First-principles data

Task: estimate the DFT (r2SCAN) result for Al$_5$Zr (Cmmm).
Answer: real dielectric function ε$_1$(633 nm) -2.9 and ε$_2$ at 633 nm 28

Q: What does DFT (r2SCAN) give for Ni$_2$HoB$_2$ (C2/c)?
A: The real dielectric function ε$_1$(633 nm) is -0.92 and the ε$_2$ at 633 nm is 15.

Task: estimate the DFT (r2SCAN) result for SnIn$_2$AuBa (Imm2).
Answer: real dielectric function ε$_1$(633 nm) -3.0 and ε$_2$ at 633 nm 18

Task: estimate the DFT (r2SCAN) result for SnBeTh (P6$_3$/mmc).
Answer: real dielectric function ε$_1$(633 nm) 0.84 and ε$_2$ at 633 nm 16